Computed values

crystal & space group & theory & hole eff. mass (directional harmonic avg.) [m_e] \\
\hline
magnesium germanium nitride & P6$_{3}$/mmc & PBEsol+SOC & 1.268 \\
GaAl2BAs4 & Pmm2 & BEEF-vdW & 0.164 \\